DFT results

r2SCAN+rVV10 on rescaled r2SCAN geometries predicts that interstitial C in Ag [Fm-3m] (most stable site, C next to 6 Ag, C taken from CH4 with release of H2) (remark: the same calculation in r2SCAN missed its lab check on heats of solution) has a heat of solution without zero-point correction of 5.32 eV and a solution energy including r2SCAN zero-point energy of 4.73 eV.

DD-PBE0 on r2SCAN geometries predicts that an extra Sn atom in amorphous La2O3 (charge +1, Fermi level at mid-gap, mean over cells' lowest sites) (remark: not checked against measurements; a learned potential made the glass; charge or spin leaves the guest in some cells; the glass settled further in some cells; this method may prefer other sites) has a solution energy relative to an isolated Sn atom of -2.45 eV.

rev-vdW-DF2 on r2SCAN+rVV10 geometries gives one triplet O2 molecule in a-SiO_x with x = 1.75 (simulation cell: Si$_{40}$O$_{70}$) (energetically preferred site in one glass model, centered 3.11 Å from the nearest atom of the unperturbed network, closest approach O–O at 3.08 Å) (remark: not checked against measurements; the glass is a bond-switching model; the search can miss sites where the gas takes an electron or reacts) an E$_{sol}$ (vs. free gas, < 0 if bound) of -0.25 eV.

DFT (r2SCAN) gives the $\mathrm{La_{Ta}}$ defect in hexagonal tantalum(III) nitride (TaN) [P$\bar{6}$m2, #187] (remark: not checked against measurements; a structure wasn't relaxed in its final electronic state; may not be converged with the cell's size) a solution energy of La relative to bulk La and bulk Ta of 4.92 eV.

r2SCAN+rVV10 on r2SCAN geometries predicts that an extra Ni atom in amorphous Si4O5N2 (charge 0, mean over cells' lowest sites) (remark: not checked against measurements; a learned potential made the glass) has a formation energy in the Ni-rich limit (bulk Ni reference) of 1.29 eV and a solution energy relative to an isolated Ni atom of -3.56 eV.

HSE06 on r2SCAN geometries gives interstitial W in a-SiCN:H with 39 at.% H (charge state q = 0, lowest-energy site per supercell, averaged over supercells) (remark: not checked against measurements; the glass is a bond-switching model; the glass settled further in some cells) a solution energy relative to an isolated W atom of -4.03 eV.

PBEsol on r2SCAN geometries predicts that an extra Ag atom in amorphous GeSe (charge -1, Fermi level at mid-gap, mean over cells' lowest sites) (remark: not checked against measurements; a learned potential made the glass) has a formation energy in the Ag-rich limit (bulk Ag reference) of -0.11 eV and a solution energy relative to an isolated Ag atom of -3.20 eV.

r2SCAN+rVV10 on rescaled r2SCAN geometries gives the $\mathrm{Br_{i}}$ defect in orthorhombic dinickel silicide (Ni$_2$Si) [Pnma, #62] (preferred site, Br chemical potential from Br$_2$(g)) (remark: not checked against measurements; the whole cell distorts with the interstitial, so it may depend much on the cell's size; the small cell strains the interstitial, raising its energy) a heat of solution without zero-point correction of 7.50 eV and a solution energy including r2SCAN zero-point energy of 7.52 eV.

optB86b-vdW on r2SCAN geometries predicts that the $\mathrm{Cd_{Si}}$ defect in hexagonal dipalladium silicide (Pd$_2$Si) [P$\bar{6}$2m, #189] (lowest-energy inequivalent site) (remark: not checked against measurements) has a solution energy of Cd relative to bulk Cd and bulk Si of 1.12 eV.

DFT (r2SCAN) predicts that sulfur trapped by the zirconium vacancy in cubic zirconium(III) nitride (ZrN) [Fm$\bar{3}$m, #225] (S coordination: 1 N, incl. E$_f$(V_Zr) vs. elemental Zr, S source: S$_2$ gas) (remark: not checked against measurements) has a heat of solution without zero-point correction of 5.16 eV and a zero-point-corrected energy of solution ΔE$_{sol}$ of 5.19 eV.

PBEsol on rescaled r2SCAN geometries predicts that chlorine trapped by the silicon vacancy in orthorhombic iridium monosilicide (IrSi) [Pnma, #62] (Cl coordination: 6 Ir + 2 Si, incl. E$_f$ of the Si vacancy, μ_Cl from Cl$_2$(g), μ_Si from elemental Si) (remark: not checked against measurements) has a heat of solution without zero-point correction of 3.75 eV and a solution energy including r2SCAN zero-point energy of 3.77 eV.

optB86b-vdW on r2SCAN geometries predicts that Au on C's site in Mo2C [Pbcn] (remark: not checked against measurements) has a defect formation energy of dissolved Au, carbon chemical potential from diamond, Au from its bulk of 6.71 eV.

RPBE on r2SCAN geometries predicts that Ir on Re's site in Re [P63/mmc] (remark: not checked against measurements) has an Ir defect formation energy (reference: elemental bulk Ir) of -0.79 eV.

PBEsol on r2SCAN geometries predicts that Na_i in amorphous Ru$_{72}$B$_{28}$ (initial guess: largest voids, structure relaxed, mean across sites) (remark: not checked against measurements; a learned potential made the glass) has a formation energy in the Na-rich limit (bulk Na reference) of 2.98 eV.

DFT (r2SCAN) gives the $\mathrm{Cr_{Ta}}$ defect in hexagonal tantalum disilicide (TaSi$_2$) [P6$_2$22, #180] (remark: not checked against measurements) a solution energy of Cr relative to bulk Cr and bulk Ta of 1.35 eV.

DFT (r2SCAN) predicts that Nb on Mo's site in MoN [Pnma] (remark: not checked against measurements; the perfect host can distort, which makes this less sure) has a solution energy of Nb relative to bulk Nb and bulk Mo of -1.25 eV.